Calculated properties

RuGa2 (Fddd), (001) surface, 8.7 Å film / HSE06 (remark: doubtful: it includes the strain energy of another functional's geometry) / surface energy per unit area: 1.92 J m⁻²
La₃In₂Ga₂ (No. 12), (010) surface plane, 4.1 Å film / optB88-vdW (remark: doubtful: it includes the strain energy of another functional's geometry) / surface energy per unit area: 1.03 J m⁻²
TaMnRuGa (No. 216), point defect v_Ta⁰, 32-atom cell / r²SCAN (remark: doubtful) / density of electronic states g(E) within roughly 0.4 eV on either side of the Fermi level: 0.381 states/eV per atom / spin polarization around the Fermi energy: 71.65 % / cell spin magnetic moment: 11 μ_B / maximum site-projected spin moment: 3.789 μ_B
CrAsO4 (Pnma) / HSE06 / calculated largest spacing between adjacent energy levels near the Fermi level: 3.849 eV / calculated energy gap between occupied and unoccupied states: 3.849 eV / maximum site-projected spin moment: 2.575 μ_B
Li₃NpO₄ (No. 69), point defect Mg_Li (site 1 of 3), 1 in 12 / LDA+U / cell spin magnetic moment: 9 μ_B / maximum site-projected spin moment: 2.428 μ_B
Nb₂CoAl₃ (No. 194) / MACE-MPA-0 (machine-learned potential) / elastic stiffness coefficient c44: 86.82 GPa / Poisson's ratio (Voigt–Reuss–Hill average): 0.264 / longitudinal acoustic velocity (polycrystalline average): 6.830 km s⁻¹ / polycrystalline shear wave velocity: 3.870 km s⁻¹ / elastic-constant Debye temperature T_D: 519.1 K
Ga₃Al₃SbP₂As₃ (No. 8) / PBEsol / empirically estimated Vickers hardness: 6.264 GPa / longitudinal acoustic velocity (polycrystalline average): 5.477 km s⁻¹ / polycrystalline shear wave velocity: 3.127 km s⁻¹ / elastic-constant Debye temperature T_D: 364.9 K
CsRb2Na15As6 (P31m) / r²SCAN / volumetric mass density: 2.598 g/cm³ / average nearest-neighbor distance: 3.015 angstrom / lattice parameter along the a axis: 8.761 angstrom / c lattice constant: 10.56 angstrom / mean nearest-neighbour (NN) distance of rubidium for a coordination number of 11: 3.723 angstrom / mean nearest-neighbour (NN) distance of cesium for a coordination number of 11: 3.763 angstrom